Relaxed structures from a DFT study of the gas-phase protolysis SiH2Cl2 + PH3 → PH2SiH2Cl + HCl

They can include metastable forms and fragments. Learned potentials proposed many of the starting structures.

A free molecule (1 Cl, 4 H, 1 P and 1 Si atoms, singlet), relaxed in ωB97X-D3(BJ):
7
pbc="F F F"
P -0.133 -1.396 -0.643
H 1.011 -1.716 0.133
H -1.056 -1.644 0.405
Si 0.002 0.782 -0.189
H 1.153 1.364 -0.918
H -1.255 1.447 -0.603
Cl 0.278 1.163 1.815
